Task: estimate the r²SCAN result for a neutral Hf vacancy in Hf12O23 (P1) (Hf-rich).
Answer: defect formation energy 5.20 eV

Task: estimate the r²SCAN result for the neutral Pd vacancy (VPd) in Pb3Pd5 (#13) (Pd-rich limit).
Answer: defect formation energy 0.29 eV

Task: estimate the r²SCAN result for the neutral O vacancy (VO) in Ta4Ir4Sr3Ba4KO24 (#215) (O-rich limit).
Answer: defect formation energy 4.37 eV

Task: estimate the r²SCAN+rVV10 result for the neutral I vacancy (VI) in AgCs4I3 (#123) (I-rich limit).
Answer: defect formation energy 3.74 eV

Task: estimate the r²SCAN result for the neutral N vacancy (VN) in Hf2Sc3N5 (#166) (N-rich limit).
Answer: defect formation energy 4.39 eV

Q: What does r²SCAN give for the neutral O vacancy (VO) in kyanite-type Al2GeO5 (O-rich limit)?
A: The defect formation energy is 4.35 eV.

Task: estimate the r²SCAN result for the neutral Ta vacancy (VTa) in TaMgLiO4 (#91) (Ta-rich limit).
Answer: defect formation energy 15.55 eV

Q: What does r²SCAN give for the neutral Ag vacancy (VAg) in HgAg4Ge2S7 (#9) (Ag-rich limit)?
A: The defect formation energy is 0.90 eV.

Q: What does r²SCAN+rVV10 give for the neutral Te vacancy (VTe) in Li6GeTe (#141) (Te-rich limit)?
A: The defect formation energy is 3.86 eV.

Q: What does r²SCAN give for a neutral Be vacancy in Be2SbI (I-42d) (Be-rich)?
A: The defect formation energy is 0.29 eV.

Task: estimate the r²SCAN+rVV10 result for the neutral Te vacancy (VTe) in TlHg5K9Te5 (#82) (Te-rich limit).
Answer: defect formation energy 3.37 eV

Q: What does r²SCAN give for a neutral Si vacancy in La3YSi4O13 (P-1) (Si-rich)?
A: The defect formation energy is 1.43 eV.